Simulation summary

| Formula | Space group | Method | Remark | Result | measured |
|---|---|---|---|---|---|
| monoclinic VW | P21/m, monoclinic | DFT-r2SCAN | - | minimum vanadium–tungsten bond distance d_min 2.60 Å | - |
| orthorhombic MoFeP | Pnma, orthorhombic | DFT-r2SCAN | - | θ_CW 126 K | - |
| orthorhombic Hf5Rh6In | Immm, orthorhombic | DFT-r2SCAN | - | average imaginary part of the interband relative permittivity (800–2500 nm) 34 | - |
| tetragonal Y2Cu2Sb | P4/mbm, tetragonal | DFT-r2SCAN | - | electron occupation of the 4d subshell per yttrium atom 2.2; occupied Y 4d band centre relative to E_F -2.28 eV; electron occupation of the 3d subshell per copper atom 9.7; occupied Cu 3d band centre relative to E_F -3.40 eV; electron occupation of the 5s subshell per antimony atom 1.6; occupied Sb 5s band centre relative to E_F -10.01 eV | - |
| monoclinic Co3Cr(PO4)4 | Pm, monoclinic | r²SCAN+U | - | 44 component of the elastic stiffness tensor in Voigt notation 62.9 GPa; 55 component of the elastic stiffness tensor in Voigt notation 57.7 GPa; 66 component of the elastic stiffness tensor in Voigt notation 54.5 GPa; 15 component of the elastic stiffness tensor in Voigt notation 0.8 GPa; 25 component of the elastic stiffness tensor in Voigt notation 4.1 GPa; 35 component of the elastic stiffness tensor in Voigt notation -0.9 GPa | - |
| orthorhombic V5CrMn6 | Immm, orthorhombic | DFT-r2SCAN | - | saturation magnetic polarisation J_s 0.10 T; spin polarization P at the Fermi energy 32 % | - |
| rhombohedral FrBS2 | R-3c, rhombohedral | r²SCAN+rVV10 | - | electron occupation of the 2p subshell per boron atom 2.3; electron occupation of the 3p subshell per sulfur atom 4.6; S 3p-band center vs. VBM (occupied states) -2.21 eV | - |
| triclinic Sr16Mn8O29 | P1, triclinic | r²SCAN+U shifted to the HSE06 gap | - | static refractive index n(0) 2.09; high-frequency dielectric constant 4.37; real refractive index (589 nm) 2.20; birefringence in the long-wavelength limit 0.025; optical birefringence at 589 nm 0.053; direct-transition absorption onset at α = 1 × 10⁴ cm⁻¹ 2.70 eV | - |
| ErNi4B | P6/mmm | DFT-r2SCAN | - | intensity reflection coefficient at 450 nm 59 %; intensity reflection coefficient at 550 nm 62 %; intensity reflection coefficient at 633 nm 62 %; intensity reflection coefficient at 650 nm 62 % | - |
| hexagonal Fe3Si | P63/mmc, hexagonal | DFT-r2SCAN | - | average imaginary part of the interband relative permittivity (800–2500 nm) 33 | - |
| orthorhombic EuCuCmTe3 | Cmcm, orthorhombic | r²SCAN+rVV10 | - | formation energy -1.33 eV atom⁻¹ | - |
| orthorhombic Hg2TeI | Ima2, orthorhombic | r²SCAN+rVV10 | - | calculated energy band gap 0.00 eV | - |
| monoclinic Al4(PO4)3(OH)3 | C2/c, monoclinic | DFT-r2SCAN | - | distance to the convex hull 0.0 meV atom⁻¹; cohesive energy 5.56 eV atom⁻¹; mass density 3.09 g/cm³ | density = 3.08 g/cm³ (trolleite, monoclinic, X-ray density) |
| anti-Th3P4-type Y4Sb3 | - | r²SCAN+rVV10 | - | free-carrier plasma frequency 1.43 eV; square root of the mean-square Fermi velocity 1.91 ×10⁵ m/s; ρ_0λ product 51.3 ×10⁻¹⁶ Ω m²; transport spin polarisation 28 % | - |
| monoclinic Na3Sc2InS6 | C2/m, monoclinic | DFT-r2SCAN | - | formation energy -1.70 eV atom⁻¹ | - |
| monoclinic ScNi3Si2 | C2/m, monoclinic | DFT-r2SCAN | - | saturation magnetic polarisation J_s 0.034 T; spin polarization P at the Fermi energy 5 % | - |
| VCoNi2 | Amm2 | DFT-r2SCAN | - | V/N 10.9 Å³/atom | - |
| tetragonal CaPd2As2 | P4/nmm, tetragonal | DFT-r2SCAN | - | mean net atomic charge of Ca from Bader analysis 1.46 e; mean net atomic charge of Pd from Bader analysis -0.41 e; mean net atomic charge of As from Bader analysis -0.32 e | - |
| CoNiP | P4/nmm | DFT-r2SCAN | - | absolute value of the nuclear quadrupole coupling constant of nickel 8.25 MHz; highest ν_NQR(Ni) 4.13 MHz; zz component of the P electric-field-gradient tensor in its principal axis system -2.90 ×10²¹ V/m²; asymmetry parameter η of the P EFG tensor 0.00 | - |
| orthorhombic BaMg5Zn2 | Immm, orthorhombic | DFT-r2SCAN | - | density of states at the Fermi level 0.48 per eV per atom | - |
| orthorhombic Y12Co5Te | Immm, orthorhombic | DFT-r2SCAN | - | saturation magnetic polarisation J_s 0.050 T; spin polarization P at the Fermi energy 24 % | - |
| Ba2Cu2AmNbO8 | P4/mmm | DFT-HSE06 | - | calculated energy band gap 1.41 eV | - |
| tetragonal NbAu8 | I4/mmm, tetragonal | DFT-r2SCAN | - | mean net atomic charge of Nb from Bader analysis 1.29 e; mean net atomic charge of Au from Bader analysis -0.16 e | - |
| Ba3SrMg2Si4O14 | Cm | DFT-r2SCAN | - | electron effective mass m_e* along the b direction 0.46 m_0; m_e*[100] 0.46 m_0; conduction-band effective mass along c 0.53 m_0 | - |
| SrMn3P2 | C2/m | DFT-r2SCAN | - | strontium 4d density of states at the Fermi energy per eV per strontium atom 0.22; manganese 3d density of states at the Fermi energy per eV per manganese atom 0.44; phosphorus 3p density of states at the Fermi energy per eV per phosphorus atom 0.072 | - |
| tetragonal Ni15CuZn4 | P4/mmm, tetragonal | DFT-r2SCAN | - | saturation magnetic polarisation J_s 0.40 T; spin polarization P at the Fermi energy -46 % | - |
| orthorhombic ordered Ba1.5Sr1.5Mg | Immm, orthorhombic | DFT-r2SCAN | - | 44 component of the elastic stiffness tensor in Voigt notation 11.0 GPa; 55 component of the elastic stiffness tensor in Voigt notation 9.7 GPa; 66 component of the elastic stiffness tensor in Voigt notation 10.2 GPa | - |
| monoclinic Au5Al3 | Cm, monoclinic | DFT-r2SCAN | - | gold 5d density of states at the Fermi energy per eV per gold atom 0.058; aluminum 3p density of states at the Fermi energy per eV per aluminum atom 0.26 | - |
| tetragonal LaRuSbO | P4/nmm, tetragonal | DFT-r2SCAN | metallic, and in good metals electrons carry most of the heat | Pugh ratio (K/G) 2.10; compressional wave velocity 4.32 km s⁻¹; transverse acoustic velocity 2.33 km s⁻¹; average sound speed v_avg 2.60 km s⁻¹; θ_Debye 285 K; κ_L,min 0.67 W/mK | - |
| monoclinic Ba2YF8 | C2/m, monoclinic | DFT-r2SCAN | - | density of states at the Fermi level 0.73 per eV per atom | - |
| monoclinic CaZr(AsO4)2 | C2/m, monoclinic | DFT-r2SCAN | - | 11 component of the elastic stiffness tensor in Voigt notation 74.7 GPa; 12 component of the elastic stiffness tensor in Voigt notation 49.2 GPa; 13 component of the elastic stiffness tensor in Voigt notation 29.4 GPa; 22 component of the elastic stiffness tensor in Voigt notation 197 GPa; 23 component of the elastic stiffness tensor in Voigt notation 50.5 GPa; 33 component of the elastic stiffness tensor in Voigt notation 98.9 GPa | - |
| orthorhombic Bi3AlS6 | Cmc21, orthorhombic | r²SCAN+rVV10 | - | m_e*[100] 0.31 m_0; electron effective mass m_e* along the b direction 0.38 m_0; conduction-band effective mass along c 1.0 m_0 | - |